{"formula": "Na2CuNiF6", "sg": "P21/c", "xc": "r2SCAN", "average volume per atom [A^3/atom]": 11.3}
{"formula": "Cu3InAlBi3", "sg": "P-1", "xc": "r²SCAN+rVV10", "average volume per atom [A^3/atom]": 22.7}
{"formula": "Ca3V2O7", "sg": "Cmc21", "xc": "r²SCAN+U", "average volume per atom [A^3/atom]": 11.6}
{"formula": "Al2RuO6", "sg": "P-31m", "xc": "r2SCAN", "average volume per atom [A^3/atom]": 9.2}